First-principles data

formula & symmetry & case & functional & surface energy [J/m²] \\
\hline
SnTh2N2 & I4/mmm, tetragonal & (105)-oriented surface & DFT-r2SCAN & 0.84 \\
TlAgY2 & Fm-3m, cubic & (331)-oriented surface & DFT-r2SCAN & 1.06 \\
V2GdO4 & I41/amd, tetragonal & (110)-oriented surface & DFT-r2SCAN & 1.57 \\
CoLa4O8 & Cmmm, orthorhombic & (112)-oriented surface & DFT-r2SCAN & 0.85 \\